First-principles data

Within r2SCAN+rVV10//rev-vdW-DF2, HN(CH₃)₂* on Al-terminated Ni₂Al₃(101̄1) (remark: the same calculation in rev-vdW-DF2 missed its lab check on binding energies) is found to have a harmonic free energy of adsorption at 10 Pa and 200 °C of -0.13 eV, a harmonic free energy of adsorption at 10 Pa and 300 °C of 0.12 eV and a harmonic free energy of adsorption at 10 Pa and 400 °C of 0.37 eV.